{"formula": "GaB5N6", "sg": "P-62m", "case": "-2.4% (11-20) biaxial strain", "xc": "r2SCAN+D3(BJ)", "strain component in the direction normal to (11-20) [%]": 0.762}